First-principles data

r2SCAN gives a neutral Ge vacancy (site 2 of 2) in SnGe$_{2}$Si$_{5}$ (space group Pmm2, No. 25) (supercell of 32 atoms) a mean radial displacement of the defect's first coordination shell (positive outward) of -0.644 Å and a maximum atomic displacement in the host lattice of 2.341 Å.
HSE06 gives the (100) surface of francium rubidium niobium telluride (Fr$_{2}$RbNbTe$_{4}$) (space group I-42m, No. 121) (film thickness 13.8 Å) (remark: doubtful: the cells may differ in a second way, such as a distortion that only some of them made, so their differences needn't come from the stated change) an ionization potential of 5.2 eV.
r2SCAN+rVV10 predicts that LaAu$_{10}$Ag$_{2}$ intermetallic (space group P-1, No. 2) has a near-Fermi-level density of states (DOS, window half-width ≈ 0.4 eV) of 0.284 states/eV per atom.
WC gives the (10-10) surface of Ru2RhAl3 (space group P-3m1) (7.3 Å film) (remark: doubtful: it includes the strain energy of another functional's geometry) a surface energy of 3.0 J/m^2.
MACE-MPA-0+D3(BJ) (machine-learned potential) predicts that the (11-20) surface of strontium zinc oxide (SrZnO$_{2}$) (space group R-3m, No. 166) (film thickness 5.7 Å) has a surface energy of 0.8 J/m^2.
PET-MAD-S 1.6 (machine-learned potential) predicts that Ca2LaCu (space group P4mm) has an elastic stiffness c44 of 16.14 GPa, a Poisson's ratio from the Hill-averaged bulk and shear moduli of 0.270, a longitudinal wave speed c$_{L}$ in a polycrystal of 3.572 km s⁻¹, a S-wave velocity of the polycrystalline material of 2.005 km s⁻¹ and a θ$_{D}$ from the mean sound velocity of 209.7 K.
LDA predicts that the (101) surface of ErAu4 (space group I4/m) (3.5 Å film) has a computed bandgap energy of 0.0 eV.
HSE12s gives an isolated sheet of As$_{2}$O$_{3}$ (space group C2, No. 5) (3-layer-thick film) a computed bandgap energy of 4.9 eV. In the lab, bulk As2O3 (monoclinic, P21/c) shows a band gap of 4.0 eV.